First-principles data

In2TlScBr6 in Fm-3m (at 8 GPa) was studied in GGA-PBEsol, where its unit-cell edge length a equals 10.48 angstrom, its D_calc equals 5.535 g/cm³, its mean distance to the closest neighbouring atom equals 2.755 angstrom and its average nearest-neighbor distance at the 12-coordinate In site equals 3.707 angstrom.
Within MACE-MPA-0 (machine-learned potential), calcium disulphide (CaS2) in No. 139 is found to have an E_f of -1.2 eV per atom.
Within PBE+D3(BJ), W3MoS4Se4 in No. 6 (uniaxially strained by +0.75% along [010]) is found to have a longest Se–X distance (X = first-shell neighbor) of 2.541 angstrom and a mean ε_trans of -0.128 %.
Experiment gives unstrained C (graphite, P63/mmc) a highest zone-centre phonon of 1588 cm⁻¹ (E1u infrared-active mode, infrared spectroscopy). graphite (carbon) in No. 194 (under biaxial strain of -1% in the (0001) plane) was studied in GFN1-xTB (tight binding) (remark: without LO-TO splitting), where its ω_max(Γ) equals 1569 cm⁻¹.
BiInSb2Te6 in No. 160 (at p = 0.5 GPa) was studied in LDA, where its D(EF) equals 0.030 states/eV per atom.
TiTaMo4 in P2/m (-1.5% biaxial strain in the (001) plane) was studied in LAK, where its calculated Eg equals 0.0 eV.
thorium hexaboride (ThB6) in No. 221 was studied in MACE-MPA-0 (machine-learned potential) (remark: without LO-TO splitting), where its ω_max(Γ) equals 1335 cm⁻¹.
Within GGA-PBE, Sc4PO4Cl in No. 12 is found to have an atomic volume of 17 Å³/atom.
Ni3AgIn2 in No. 107 was studied in GGA-PBE, where its atomic volume equals 16 Å³/atom.
magnesium monoxide (MgO) ((111)-plane biaxial strain: +1.6%, cell clamped out of plane) was studied in GGA-PBE, where its strain-induced change in total energy equals 5.522 meV/atom and its average in-plane normal stress (+ tensile, − compressive) equals 5.952 GPa.
Within GLLB-SC, HgNI in No. 14 (at p = 4 GPa) is found to have a calculated direct band gap of 1.129 eV.
A sheet of SnPt2S2Te3Se (-1.2% uniaxial strain along a shortest lattice vector) was studied in r²SCAN, where its CBM effective mass equals 0.95 m_e.